Task: estimate the PBEsol on HSE06 geometries result for a silicon–sulfur defect pair (SiC–SC) in carbon (C) (space group Fd-3m) (charge -1, spin 1/2, about Cs symmetry, nucleus: S with 3 C at 1.72 to 1.97 Å and 1 Si at 1.93 Å, part of the defect, 1.97 Å from the atom with the most spin).
Answer: ³³S nuclear quadrupole coupling constant -16.9 MHz and ∫(ρ↑ − ρ↓) dV over the atom's Voronoi cell 0.213 electrons